Compound, Space group, Case, Theory, Remark, Quadrupole coupling eQVzz/h of ⁹¹Zr [MHz]
monoclinic zirconia, P21/c, "complex formed by a vacant O site and a Sr substitutional on Zr, charge -1, spin 1/2, on the O site with 3 Zr at a mean 2.09 Å, about C1 symmetry, nucleus: Zr with 6 O at 2.07 to 2.18 Å, with the most spin", r2SCAN on HSE06 geometries, not checked against measurements, -56.0